Calculated properties

Within DFT (r2SCAN), Cd₇S₃SeTe₃ in R3m is found to have a DOS within ~0.4 eV of E_F of 0.180 states/eV per atom.
Cu₅Co₉ in Amm2 (under biaxial strain of +2.4% in the (001) plane) was studied in DFT (PBEsol), where its DOS within ~0.4 eV of E_F equals 1.000 states/eV per atom, its electron spin polarization in an energy window around E_F equals -63.92 %, its maximum local spin moment equals 1.604 μ_B and its mean biaxial stress (tension positive) equals 7.944 GPa.
Cu₉Ag₂AlNi₃ in Cm was studied in DFT (r2SCAN), where its DOS within ~0.4 eV of E_F equals 0.465 states/eV per atom, its electron spin polarization in an energy window around E_F equals -19.59 % and its maximum local spin moment equals 0.336 μ_B.
Within HSE12, Lu₆O₃N₂ in C2/m is found to have a DOS within ~0.4 eV of E_F of 0.268 states/eV per atom.
Within DFT (PBEsol), Sc₃Si in Pm3̄m is found to have a DOS within ~0.4 eV of E_F of 1.350 states/eV per atom.
Within DFT (r2SCAN), CuAl₃W₁₀Ti₂ in Fmm2 (under biaxial strain of +1.5% in the (001) plane) is found to have a DOS within ~0.4 eV of E_F of 0.745 states/eV per atom, a strain energy per atom of 10.54 meV atom⁻¹ and a mean biaxial stress (tension positive) of 7.185 GPa.
Within LAK, BiPtS in P2₁3 is found to have a DOS within ~0.4 eV of E_F of 0.430 states/eV per atom.
Within DFT (r2SCAN), In₄NP₂Sb in P3m1 (P3m1 ordering, 30% unlike pairs) is found to have a DOS within ~0.4 eV of E_F of 0.105 states/eV per atom and a total energy with respect to the P3m1 configuration with 40% unlike-atom pairs of 1.517 meV atom⁻¹.
Within DFT (r2SCAN), BiSnCu₂Au₂ in Cmcm is found to have a DOS within ~0.4 eV of E_F of 0.337 states/eV per atom.
Within DFT (PBEsol), Ag₅Co₆Ir in Cmmm is found to have a DOS within ~0.4 eV of E_F of 1.260 states/eV per atom, an electron spin polarization in an energy window around E_F of -71.17 % and a maximum local spin moment of 1.769 μ_B.
Within hybrid DFT (HSE06), CuSrBaO₂F₂ in Cmcm is found to have a DOS within ~0.4 eV of E_F of 0.088 states/eV per atom.
Within DFT (PBEsol), Ni₉GeSb₂ in P4/mmm ([001] axis strained uniaxially by -3%) is found to have a DOS within ~0.4 eV of E_F of 0.684 states/eV per atom, a strain energy per atom of 5.922 meV atom⁻¹ and a uniaxial stress (tension positive) of -5.065 GPa.
Within OFR2, Ir₄Fe₁₁Mn in Pm3̄m (under biaxial strain of -0.8% in the (001) plane) is found to have a DOS within ~0.4 eV of E_F of 0.822 states/eV per atom, an electron spin polarization in an energy window around E_F of 14.25 %, a maximum local spin moment of 2.856 μ_B, a strain energy per atom of 1.695 meV atom⁻¹ and a mean biaxial stress (tension positive) of -2.423 GPa.
W2Fe3P in P63/mmc was studied in DFT (r2SCAN), where its DOS within ~0.4 eV of E_F equals 0.677 states/eV per atom, its electron spin polarization in an energy window around E_F equals -12.62 % and its maximum local spin moment equals 2.491 μ_B.
Pt4CoCuAl6 in I4/mmm (+1% biaxial strain in the (001) plane, other dimensions held) was studied in DFT (PBEsol), where its DOS within ~0.4 eV of E_F equals 0.364 states/eV per atom, its strain energy per atom equals 3.066 meV atom⁻¹ and its mean biaxial stress (tension positive) equals 3.611 GPa.
Within r2SCAN+D3(BJ)-ATM, C₆Cl₂As₂S₄ in P2₁/c is found to have a DOS within ~0.4 eV of E_F of 0.086 states/eV per atom.
Within BEEF-vdW, LuCu2O4 in I41/a (+2% uniaxial strain along [001]) is found to have a DOS within ~0.4 eV of E_F of 0.370 states/eV per atom, an electron spin polarization in an energy window around E_F of 37.36 % and a maximum local spin moment of 0.246 μ_B.
Ti₃WS₄Se₄ in R3m was studied in DFT (PBEsol), where its DOS within ~0.4 eV of E_F equals 0.459 states/eV per atom.
Within DFT-LDA, TiWS2Se2 in P-3m1 (-0.5% biaxial strain in the (0001) plane) is found to have a DOS within ~0.4 eV of E_F of 0.295 states/eV per atom.
IrNbSi in Pnma was studied in rSCAN, where its DOS within ~0.4 eV of E_F equals 0.340 states/eV per atom.
Within DFT (r2SCAN), TaSiC2 in P3m1 (+0.8% biaxial strain in the (0001) plane) is found to have a DOS within ~0.4 eV of E_F of 0.296 states/eV per atom, a strain energy per atom of 2.045 meV atom⁻¹ and a mean biaxial stress (tension positive) of 3.356 GPa.
Sn₆GeC₅ in P3m1 was studied in TASK, where its DOS within ~0.4 eV of E_F equals 0.260 states/eV per atom.
NbAg4 in C2/m was studied in hybrid DFT (HSE06), where its DOS within ~0.4 eV of E_F equals 0.600 states/eV per atom.
Within optPBE-vdW, Ni₈IrCoNb₂ in P4̄m2 (uniaxial strain ∥ [100]: +1.6%, transverse dimensions constant) is found to have a DOS within ~0.4 eV of E_F of 1.068 states/eV per atom, an electron spin polarization in an energy window around E_F of -25.61 % and a maximum local spin moment of 1.459 μ_B.
Within r2SCAN+SOC, W₂Hf in P6₃/mmc is found to have a DOS within ~0.4 eV of E_F of 0.498 states/eV per atom.
Si6C5Sn in P3m1 was studied in LDA+SOC, where its DOS within ~0.4 eV of E_F equals 0.246 states/eV per atom.
Al₆Cu₃Ni₂Co in Pm (under biaxial strain of +1.5% in the (001) plane) was studied in DFT (PBEsol), where its DOS within ~0.4 eV of E_F equals 0.323 states/eV per atom, its maximum local spin moment equals 0.080 μ_B, its strain energy per atom equals 3.592 meV atom⁻¹, its mean biaxial stress (tension positive) equals 3.196 GPa and its electron spin polarization in an energy window around E_F equals -2.19 %.
Within DFT (r2SCAN), W₄VGe₃ in I4/mcm (lattice parameters set to VW₄Si₃ values) is found to have a DOS within ~0.4 eV of E_F of 0.470 states/eV per atom.
ScY₅Sb₆ in C2/m (under biaxial strain of +1.5% in the (001) plane) was studied in vdW-DF, where its DOS within ~0.4 eV of E_F equals 0.161 states/eV per atom.
Pb₂MgCaP₄ in Aem2 was studied in AM05, where its DOS within ~0.4 eV of E_F equals 0.149 states/eV per atom.
Re5S2Se4Te4 in P3m1 was studied in rev-vdW-DF2, where its DOS within ~0.4 eV of E_F equals 0.719 states/eV per atom.
Hg₂Eu in P6/mmm was studied in DFT (PBEsol), where its DOS within ~0.4 eV of E_F equals 2.094 states/eV per atom, its electron spin polarization in an energy window around E_F equals 74.89 %, its G_Hill equals 20.16 GPa, its Young's modulus (Voigt–Reuss–Hill average) equals 52.93 GPa, its maximum local spin moment equals 6.851 μ_B and its Poisson's ratio from the Hill-averaged bulk and shear moduli equals 0.313.